{"compound": "Ni7B3", "space_group": "No. 186", "system": "slab: large", "method": "r2SCAN", "r2SCAN-calculated ΔΔE_ads(N − O) [eV]": 0.06}